Computed values

monoclinic AgCl5RbSc (space group C2/c) was studied in r2SCAN+rVV10, where its energy spacing of the two uppermost valence bands equals 0.11 eV.
Within r2SCAN, triclinic H4RbRh (space group P-1) is found to have an energy spacing of the two uppermost valence bands of 0.07 eV.